Ni(iPr-amd)2 adsorbed on Al/Ni-terminated NiAl(110) precovered with 8.5 H per nm², 1.64 nm² cell, iPr-amd: N,N'-diisopropylacetamidinate | rev-vdW-DF2 | nearest-neighbour N_ads–Al_surf distance: 2.15 Å | longest C–C bond in the adsorbed species: 1.54 Å | longest intra-adsorbate Ni-N bond length: 2.03 Å | longest intra-adsorbate C-N bond length: 1.52 Å